argutite (GeO2), Hg on the Ge site, charge 0, spin 1, about D2h symmetry, nucleus: O with 3 Ge at 1.87 to 1.91 Å, 4.45 Å from the atom with the most spin, mean of 8 alike / r²SCAN on HSE06 geometries / nuclear quadrupole coupling constant of ¹⁷O: 7.77 MHz / N↑ − N↓ in the atom's Voronoi cell: 0.015 electrons